| Formula | System | Method | Remark | Net Ru growth per cycle (100 °C) [atoms/nm²] | Net Ru growth per cycle (300 °C) [atoms/nm²] | Net Ru growth per cycle (400 °C) [atoms/nm²] |
|---|---|---|---|---|---|---|
| thermal ALD of Ru on Ru(0001) from Ru(acac)3, then HCHO | doses: 10 Pa for 2 s then 100 Pa for 10 s, with 5 s purges, acac: acetylacetonate | a mean-field microkinetic model on RPBE//rev-vdW-DF2 (worse than guessing on published processes) | this model missed its lab check; the model has no sink for the precursor's carbon, so any that stays limits growth; no growth of Ru, with solid C favoured; that may be false, as this functional puts deposition too far uphill | 0.00 | 0.00 | 0.00 |